Formula; Method; Remark; Result
gas-phase dissociative electron attachment e⁻ + Pd(allyl)(OH) → Pd(OH)⁻ + allyl; PBE0-D3(BJ)//ωB97X-D3(BJ); not checked against measurements; thermochemical threshold Eth(0 K) 1.44 eV
elementary step Al(CH₃)Br* + * → AlBr* + CH₃* on Mo(110); harmonic transition-state theory on r2SCAN+rVV10//rev-vdW-DF2; "the same calculation in rev-vdW-DF2 missed its lab check on barriers; the barrier may be far too high, as the path may not begin at the reactant's lowest pose; no saddle, as the path falls straight to the products"; log10 of the reverse rate coefficient in s⁻¹ per surface site at 300 °C, for unit coverages of the reacting species 7.1